Computed values

Crystal; Space group; Functional; Remark; Calculated VBM–CBM gap [eV]
Ra2BiTaO6 (radium bismuth tantalum oxide); Cm; HSE06; -; 3.26
DyNiGe (dysprosium nickel germanide); Pnma; PBE; 4f levels left out; 0.00